{"formula": "monoclinic SrMgHf2S6", "sg": "C2/m, #12", "xc": "DFT (r2SCAN)", "formation enthalpy [eV atom⁻¹]": -1.93}
{"formula": "monoclinic Mg2MoO5", "sg": "C2/m, #12", "xc": "DFT (r2SCAN)", "calculated density [g/cm³]": 3.33, "formation energy with respect to competing phases [meV/atom]": 61, "cohesive energy of the solid [eV atom⁻¹]": 5.46}
{"formula": "monoclinic Sc6Ta2C7(20-1) surface", "sg": "C2/m, #12", "xc": "DFT (r2SCAN)", "surface energy [J/m^2]": 1.41}
{"formula": "cubic PaRu3", "sg": "Pm-3m, #221", "xc": "DFT (r2SCAN)", "modulus of rigidity [GPa]": 82, "E [GPa]": 221}